DFT results

r2SCAN meta-GGA predicts that Mg4B6O12S [No. 217] has a max. thickness-shear k² of 2.6 %, a thin-film piezo coefficient e31f (max.) of 0.44 C m⁻² and an energy harvesting figure of merit in the optimum orientation of 2.8 GPa.

r2SCAN meta-GGA gives bertrandite Be4Si2O7(OH)2 a max. thickness-shear k² of 0.5 %, a thin-film piezo coefficient e31f (max.) of 0.29 C m⁻² and an energy harvesting figure of merit in the optimum orientation of 1.7 GPa.

r2SCAN meta-GGA gives MgZnTi2O6 [No. 146] a max. thickness-shear k² of 0.6 %, a thin-film piezo coefficient e31f (max.) of 0.39 C m⁻² and an energy harvesting figure of merit in the optimum orientation of 0.75 GPa.

r2SCAN meta-GGA predicts that ZnSnAsP [No. 9] has a max. thickness-shear k² of 0.1 %, a thin-film piezo coefficient e31f (max.) of 0.09 C m⁻² and an energy harvesting figure of merit in the optimum orientation of 0.1 GPa.

r2SCAN+rVV10 and r2SCAN predicts that Ga4SbAs3 [No. 215] has a max. thickness-shear k² of 0.8 %, a thin-film piezo coefficient e31f (max.) of 0.24 C m⁻² and an energy harvesting figure of merit in the optimum orientation of 0.5 GPa.

r2SCAN and HSE06 gives Cu2Sc2O5 [No. 33] a max. thickness-shear k² of 0.0 %, a thin-film piezo coefficient e31f (max.) of 0.11 C m⁻² and an energy harvesting figure of merit in the optimum orientation of 0.1 GPa.

r2SCAN meta-GGA predicts that half-Heusler TaCoSn [No. 216] has a max. thickness-shear k² of 6.3 %, a thin-film piezo coefficient e31f (max.) of 1.52 C m⁻² and an energy harvesting figure of merit in the optimum orientation of 8.6 GPa.

r2SCAN+rVV10 and r2SCAN gives W3MoSe4S4 [No. 156] a max. thickness-shear k² of 0.0 %, a thin-film piezo coefficient e31f (max.) of 0.06 C m⁻² and an energy harvesting figure of merit in the optimum orientation of 0.02 GPa.

r2SCAN+U and HSE06 gives Fe6OF11 [No. 8] a max. thickness-shear k² of 0.6 %, a thin-film piezo coefficient e31f (max.) of 0.20 C m⁻² and an energy harvesting figure of merit in the optimum orientation of 0.55 GPa.

r2SCAN+rVV10 and r2SCAN gives Cd4Te3Se [R3m] a max. thickness-shear k² of 0.7 %, a thin-film piezo coefficient e31f (max.) of 0.13 C m⁻² and an energy harvesting figure of merit in the optimum orientation of 0.2 GPa.

r2SCAN meta-GGA gives Mg2Si5N8 [Cc] a max. thickness-shear k² of 0.6 %, a thin-film piezo coefficient e31f (max.) of 0.30 C m⁻² and an energy harvesting figure of merit in the optimum orientation of 1.0 GPa.

r2SCAN meta-GGA gives Be4TeO7 [No. 216] a max. thickness-shear k² of 0.0 %, a thin-film piezo coefficient e31f (max.) of 0.00 C m⁻² and an energy harvesting figure of merit in the optimum orientation of 0 GPa.